PBE0 predicts that AgCu7O4 (C2/m, no. 12) (+4.5% biaxial strain in the (001) plane) has a theoretical Eg (direct) of 2.503 eV.